First-principles data

- 4H-silicon carbide, (Hᵢ–C_Si) defect complex, 4H polytype, charge +1, Cs symmetry, local vibrational mode: the 3rd highest of 6: DFT (r2SCAN) (remark: may lie within the host's longitudinal optical band) polar angle θ of the displacement relative to c (defect C) 20 degrees